Simulation summary

compound, symmetry, case, functional, remark, result, measured
La₂PtPd, -, "(11-20) film, parent-cubic {110} orientation, thickness of about 8 Å, with replacement of the outermost lanthanum by gadolinium", DFT-PBEsol, -, net magnetic moment 1.79 μB per atom, -
Ga2Al4N3P3, Cm, "neutral P-on-Ga antisite (4-fold site), 24-atom cell, from the pure elements", DFT-PBEsol, -, formation energy 1.97 eV, -
Ti2AlC MAX phase, P63/mmc, "Pt substituting for Ti, 25% Pt", DFT-r2SCAN, -, lattice constant a 3.108 Å; lattice constant c 13.23 Å; mean distance from the doped site to its 3 nearest neighbours 2.199 Å; change in volume per atom -0.143 %, -
orthorhombic SrZnGa₃, #42, -, PET-OMat-S (machine-learned potential), -, volume 21.4 Å³ per atom, -
tetragonal TiTa₅Pt₂, #115, -, PET-OMat-S (machine-learned potential), -, shear modulus (Hill average) 84.71 GPa; Young's modulus (Hill average) 222.6 GPa; elastic constant C11 388.6 GPa; elastic constant C12 105.4 GPa; elastic constant C13 113.3 GPa; elastic constant C33 352.6 GPa, -
tetragonal LaRhPdIn₂, #129, "(100) surface plane, 9.1-Å-thick slab", BLYP, doubtful: it includes the strain energy of another functional's geometry, surface energy 0.39 J/m², -
monoclinic TaOCl₂Br, #12, "neutral bromine-site vacancy (V_Br), supercell size: 30 atoms", rVV10, -, net spin moment of the cell 1 μB; largest spin moment on one atom 0.193 μB, -
monoclinic CdSnGe₂O₆, #15, "(001) surface plane, 10.5-Å-thick slab", HSE12s, -, calculated band gap 2.71 eV, -
tetragonal PtNi₂Cu₅, #139, -, MACE-MPA-0 (machine-learned potential), -, shear modulus (Hill average) 65.45 GPa; Young's modulus (Hill average) 173.0 GPa; elastic constant C11 205.0 GPa; elastic constant C12 133.7 GPa; elastic constant C13 139.1 GPa; elastic constant C33 222.5 GPa, -
monoclinic CaCu₃Si₂Ge₂O₁₂, #12, -, DFT-PBEsol, doubtful, hole mass (harmonic mean over directions) 5.674 m_e, -
hexagonal CaF₂, #189, "neutral calcium-site vacancy (V_Ca) (site 2 of 2), supercell size: 27 atoms", r²SCAN+D3(BJ), -, calculated widest gap near the Fermi level 8.172 eV; calculated gap between filled and empty levels 0.000 eV, undoped CaF2 (Fm-3m): band gap = 12.0 eV (298 K)
trigonal UV₂O₆, #162, "(112̄0) surface plane, 4.9-Å-thick slab", DFT-r2SCAN, doubtful, surface energy 1.17 J/m², -
orthorhombic Ti₆Co₅Ir, #71, -, SOGGA, -, density of states within about 0.4 eV of the Fermi level 1.065 states/eV per atom; spin polarisation near the Fermi level 16.48 %; largest spin moment on one atom 0.939 μB, -
rhombohedral TiBi₂FeO₆, #146, "neutral oxygen-site vacancy (V_O) (4-fold site), supercell size: 30 atoms", DFT-r2SCAN, doubtful, calculated widest gap near the Fermi level 0.565 eV, -
orthorhombic ScNi₄Ga, #65, "neutral scandium-site vacancy (V_Sc), supercell size: 36 atoms", optPBE-vdW, -, density of states within about 0.4 eV of the Fermi level 0.781 states/eV per atom, -
orthorhombic Mg₆Ir, #63, "neutral iridium-on-magnesium antisite (Ir_Mg) (next to 2 Ir and 7 Mg), supercell size: 42 atoms", DFT-r2SCAN, -, mean outward shift of the defect site's first shell of neighbours -0.114 Å; largest shift of a host atom 0.330 Å, -